DFT results

Mg₂Sn₃O₈ (#186) was studied in r2SCAN, where its formation enthalpy equals -2.15 eV/atom.

Within r2SCAN+rVV10, VGaGe (#43) is found to have a max. atomic moment of 0.93 μB, a magnetisation μ0M of 0.00 T, a magnitude of the spin polarisation of the Fermi-level density of states of 0.00 % and an energy advantage of parallel spin alignment over the best alternative arrangement of -13 meV per magnetic atom.

Within a learned potential (on structures that it relaxed and DFT didn't), h-MgO (P63/mmc) (ion: O, by: vacancy, directions: 3) is found to have a MLIP migration energy for three-dimensional vacancy-mediated O diffusion of 1.72 eV.

SrFe₃(PO₄)₃ (#74) was studied in r2SCAN+U, where its shear modulus equals 58 GPa and its modulus of elasticity in tension equals 149 GPa.

Measurements on SnF4 (I4/mmm) find a density of 4.975 g/cm³ and a cohesive energy of 3.69 eV per atom (heats of formation). stannic fluoride (#139) was studied in r2SCAN+rVV10, where its density ρ equals 5.11 g/cm³, its decomposition energy (negative if stable) equals -539 meV/atom and its cohesive energy (E_coh) equals 4.08 eV/atom.

Within r2SCAN, NiTcSi₁₄N₃₂ (#2) is found to have a shear modulus of 329 GPa and a modulus of elasticity in tension of 746 GPa.

The (001) face of actinium sesquisulfide (#122) was studied in DD-RSH-CAM, as a correction to r2SCAN, where its DD-RSH-CAM ionization potential equals 5.30 eV and its electron affinity (EA) from the DD-RSH-CAM hybrid functional equals 1.78 eV.

Within HSE06, Mg₄Sb₂O₉ (#165) (carriers: electrons) is found to have a minimum direct CB1–CB2 splitting near the CBM (HSE06, up to 5 eV) of 0.82 eV.

Within HSE06, BaPdS₂ (#141) is found to have a calculated smallest direct gap of 2.20 eV.

Within a learned potential, on a structure that the potential relaxed and DFT didn't, Zr2NbHg2N2 (P-3m1) is found to have a volume of the MLFF-optimized structure without DFT optimization of 16.00 Å³/atom, a MLIP formation energy (MLIP-relaxed structure, no DFT relaxation) of -1.025 eV/atom and a MLIP energy above competing phases (MLIP-relaxed structure, no DFT relaxation) of 85 meV/atom.

Ba₄As₂Te (#122) was studied in r2SCANh, where its calculated smallest direct gap equals 1.95 eV, its bandgap calculated with spin–orbit coupling (SOC) equals 1.84 eV, its density ρ equals 5.24 g/cm³ and its decomposition energy (negative if stable) equals -33 meV/atom.

Within r2SCAN+rVV10, the (001) surface of RbLiBa2Th4CO3F12 (Cmmm) is found to have an ionisation potential from a semi-local functional of 1.01 eV and an EA (semi-local DFT) of -2.17 eV.

Within r2SCAN, Mn₄Al₄Ge (#129) (remark: the magnetic order is undecided) is found to have a net magnetization of 0.00 Bohr magnetons per atom.

The (112̄0) face of Sc₅Pd₄Pt₅ZnSn₄ (#156) was studied in r2SCAN, where its E_surf equals 1.34 J/m².

A hydrogen interstitial defect (Hᵢ) in AgCuAl₂S₄ (#82) was studied in the study of a defect (r2SCAN, against HSE06's band edges), where its ΔHf of the defect at EF = E_VBM + Eg/2 in its most favorable growth limit equals 2.00 eV.

Within r2SCAN, TaZnGa₂ (#65) is found to have a bulk modulus B0 of 141 GPa.